DFT results

Within DFT-r2SCAN, AuGe4La2Zn3 [No. 115] is found to have an abs(CQ) for Au of 136 MHz and a highest pure quadrupole resonance frequency of gold of 67.8 MHz. Within DFT-r2SCAN, AlIrLaZn [No. 160] is found to have an abs(CQ) for Ir of 673 MHz and a highest pure quadrupole resonance frequency of iridium of 337 MHz. Within DFT-r2SCAN, CuIrTi2 [No. 63] is found to have an abs(CQ) for Ir of 94.7 MHz and a highest pure quadrupole resonance frequency of iridium of 47.5 MHz. Within DFT-r2SCAN, SrIr2CuGa4 [R-3m] is found to have an abs(CQ) for Ir of 124 MHz and a highest pure quadrupole resonance frequency of iridium of 61.9 MHz. AuCa6Ir [No. 163] was studied in DFT-r2SCAN, where its abs(CQ) for Ir equals 59.8 MHz, its highest pure quadrupole resonance frequency of iridium equals 29.9 MHz, its Au-site Vzz equals 3.38 ×10²¹ V/m², its asymmetry parameter η of the Au EFG tensor equals 0.00, its abs(CQ) for Au equals 44.6 MHz and its highest pure quadrupole resonance frequency of gold equals 22.3 MHz. MgHf2Al3 [P63/mmc] was studied in DFT-r2SCAN, where its abs(CQ) for Hf equals 354 MHz, its highest pure quadrupole resonance frequency of hafnium equals 75.9 MHz, its Al-site Vzz equals -0.64 ×10²¹ V/m², its asymmetry parameter η of the Al EFG tensor equals 0.88, its abs(CQ) for Al equals 2.27 MHz and its highest pure quadrupole resonance frequency of aluminum equals 0.612 MHz. BaEu2CoO5 [Immm] was studied in r²SCAN+U, where its abs(CQ) for Co equals 102 MHz and its highest pure quadrupole resonance frequency of cobalt equals 20.9 MHz. Within DFT-r2SCAN, AuSr2 [No. 58] is found to have an abs(CQ) for Au of 47.3 MHz and a highest pure quadrupole resonance frequency of gold of 23.7 MHz. Ba3NiO4 [R-3] was studied in r²SCAN+U, where its abs(CQ) for Ni equals 22.7 MHz and its highest pure quadrupole resonance frequency of nickel equals 11.3 MHz. Ir3Nb [No. 194] was studied in DFT-r2SCAN, where its abs(CQ) for Ir equals 205 MHz and its highest pure quadrupole resonance frequency of iridium equals 107 MHz. AuCd2Li2 [No. 12] was studied in DFT-r2SCAN, where its abs(CQ) for Au equals 124 MHz and its highest pure quadrupole resonance frequency of gold equals 61.8 MHz. IrNb3O12Rb2 [No. 166] was studied in DFT-r2SCAN, where its abs(CQ) for Ir equals 309 MHz and its highest pure quadrupole resonance frequency of iridium equals 154 MHz.